Computed values

| Formula | Space group | Case | Theory | Remark | Heat of solution of scandium (references: bulk Sc and bulk Ta) [eV] |
|---|---|---|---|---|---|
| tantalum mononitride | P-62m | scandium atom occupying a tantalum lattice site (ScTa), most stable of the symmetry-inequivalent sites | r²SCAN | not checked against measurements; may not be converged with the cell's size | -2.00 |